Task: estimate the PET-MAD-S 1.6 (machine-learned potential) result for GeSn3TeSe3 (#38) (remark: without LO-TO splitting).
Answer: highest phonon wavenumber at q = 0 (without LO–TO splitting) 167 1/cm

Task: estimate the HSE06 hybrid DFT result for Pd2CoIn intermetallic (#123).
Answer: lowest optical phonon frequency at Γ (imaginary shown as negative) 115.2 1/cm

Task: estimate the OFR2 result for Ni3Au2CuSn2 intermetallic (#6).
Answer: DOS near EF (about ±0.2 eV) 0.557 states/eV per atom

Q: What does DFT (PBEsol) give for TlCoCl3 (thallium cobalt chloride) (#194) (parallel spins)?
A: The mean atomic volume is 22.5 Å3/atom.